Formula  Functional  Minimum adsorbate–surface O–Mo distance [Å]  Minimum adsorbate–surface C–Mo distance [Å]  O–C bond length in the adsorbate [Å]  max. C-C bond length (adsorbate) [Å]
c-CCCH(O)CCHCH/Mo(111)  rev-vdW-DF2  2.08  2.13  1.44  1.54